First-principles data

| Crystal | Space group | Case | Method | Cell spin magnetic moment [μ_B] | Largest local magnetic moment (spin contribution) [μ_B] |
|---|---|---|---|---|---|
| Sr8AuP5 | I-4 | O substituting for P (site 2 of 2), 1 in 10 | r2SCAN+D4 | 1 | 0.117 |